First-principles data

When a shorted parallel-plate capacitor made of (0001)-oriented WZ AlN and (101)-oriented, oxygen-terminated RuO2 electrodes (8 cation planes thick, rutile RuO2 strained to fit the film, single domain, polarized from bottom to top, with one N vacancy in the outermost layer at the top interface, one per 50 Å², neutral cell, planes counted from the interface that the polarization points away from) is calculated with r2SCAN+rVV10 (remark: not checked against measurements; an electrode reconstructed), the layer-resolved out-of-plane cation–anion polar shift (cation layer 1) is 1.12 Å, the layer-resolved out-of-plane cation–anion polar shift (cation layer 2) is 0.55 Å, the layer-resolved out-of-plane cation–anion polar shift (cation layer 3) is 0.56 Å, the layer-resolved out-of-plane cation–anion polar shift (cation layer 4) is 0.56 Å, the layer-resolved out-of-plane cation–anion polar shift (cation layer 5) is 0.56 Å and the layer-resolved out-of-plane cation–anion polar shift (cation layer 6) is 0.56 Å. When wurtzite Al0.67Sc0.33N(0001) sandwiched between short-circuited Co(0001) electrodes (8 cation planes thick, ordered alloy with zigzag chains of the rarer cation, hcp Co strained to fit the film, abrupt single-domain model, planes counted from the interface that the polarization points away from) is calculated with r2SCAN+rVV10 (remark: not checked against measurements; an electrode reconstructed), the layer-resolved out-of-plane cation–anion polar shift (cation layer 1) is 0.51 Å, the layer-resolved out-of-plane cation–anion polar shift (cation layer 2) is 0.50 Å, the layer-resolved out-of-plane cation–anion polar shift (cation layer 3) is 0.51 Å, the layer-resolved out-of-plane cation–anion polar shift (cation layer 4) is 0.51 Å, the layer-resolved out-of-plane cation–anion polar shift (cation layer 5) is 0.51 Å and the layer-resolved out-of-plane cation–anion polar shift (cation layer 6) is 0.51 Å.